compound	symmetry	case	method	result
TiNiAl6	C2	-2.4% strain applied along the [100] axis	r2SCAN+rVV10	density of states within about 0.4 eV of the Fermi energy 0.371 states/eV per atom; strain energy per atom 4.699 meV per atom; uniaxial stress (+ tensile, − compressive) -4.410 GPa
FeCo2PtN	P4/mmm	+2% biaxial strain in the (001) plane	r2SCAN-L	net magnetization 1.3 μB/atom
InAlPAs	P3m1	-1.5% uniaxial strain along [1-100]	PET-OMAD-S+D3(BJ) (machine-learned potential)	V/N 23 A^3/atom
TiMoVO6	P-31c	-	GGA-PBEsol	net magnetization 0.3 μB/atom
IrNi3SiGe	P-6m2	-	r²SCAN	reflectance R at λ = 589 nm 50.85 %; 589 nm refractive index 2.666; extinction coefficient k at 589 nm 2.873; 193 nm refractive index 2.195; extinction coefficient k at 193 nm 2.100
W3Ta2TiAl2	Pm	-	HSE	theoretical energy band gap 0.0 eV
CuAu-I-type NiMn	-	lattice parameters set to RuMn values	WC	net magnetization 0.0 μB/atom
V2Pd3	I4/mmm	-	LDA	density of states within about 0.2 eV of the Fermi energy 1.029 states/eV per atom